Ca6Si5N2 (space group Pmmn) / r2SCAN meta-GGA / unscreened plasma frequency: 2.02 eV / RMS Fermi velocity: 5.26 ×10⁵ m/s / bulk resistivity × electron mean free path: 64.9 ×10⁻¹⁶ Ω m² / lowest free-carrier plasma energy: 0.48 eV / largest principal value of ωp: 3.30 eV / ρ × λ (best axis): 24.6 ×10⁻¹⁶ Ω m²
ordered ZnTe0.5Se0.5 (space group R3m) / r2SCAN+rVV10 / hydrostatic pressure coefficient of the energy gap: 36.7 meV/GPa / computed band gap volume deformation potential: -2.15 eV / computed direct-gap volume deformation potential aV: -2.15 eV / bulk modulus (K): 58.5 GPa; vs measured: ZnTe0.5Se0.5 (alloy, F-43m): pressure slope of the gap 76 meV/GPa
MgIn (space group Pmma) / r2SCAN meta-GGA / electric field gradient Vzz at Mg: 0.26 ×10²¹ V/m² / (Vxx − Vyy)/Vzz at the Mg site: 0.41 / magnitude of CQ(Mg): 1.27 MHz / highest ν_NQR(Mg): 0.369 MHz / electric field gradient Vzz at In: -3.10 ×10²¹ V/m² / (Vxx − Vyy)/Vzz at the In site: 0.03
Ba2ZnO2F2 (space group I4/mmm) / r2SCAN meta-GGA / ΔE_hull: 66 meV/atom / atomization energy per atom: 4.88 eV/atom / calculated density: 5.93 g/cc